| Crystal | Symmetry | Theory | C<sub>44</sub> [GPa] | Poisson's ratio (Hill) | Empirically predicted hardness H<sub>V</sub> [GPa] |
|---|---|---|---|---|---|
| InGaAlAs<sub>3</sub> | No. 156 | PET-OMat-S (machine-learned potential) | 29.12 | 0.258 | 4.927 |